DFT results

[r2SCAN meta-GGA] W(110)/m-HfO₂(010)/W(110) MIM structure with 5.6 added oxygen atoms per nm², W atom (bonded to 1 H at 1.84 Å and 10 W at 2.65 to 3.18 Å; bonded to the added H; 2.1 Å into the electrode from the electrode's outer plane) at interstitial H (3.3 Å into the electrode from the electrode's outer plane) in a stack (remark: one small model of the interface): Bader charge of W (ground state) = 0.14 e